DFT results

| Compound | Case | Method | Remark | Segregation energy, E_seg, with respect to the most stable bulk site in Mo (negative for attraction) [eV] |
|---|---|---|---|---|
| grain-boundary diffusion of B in the Σ9 (114)[1-10] symmetric tilt boundary of bcc Mo | - | DFT (PBEsol) | the same calculation in r2SCAN missed its lab check | -3.47 |
| interfacial diffusion of B at the Mo(110)/β-Si3N4(0001) coincidence interface | matched at 15:2 surface cells, rotated by 19.5°, Si3N4 strained by 3.6% and 1.5% | RPBE | the same calculation in r2SCAN missed its lab check; an idealized interface; some host atoms leave their sites in the lowest form | -2.01 |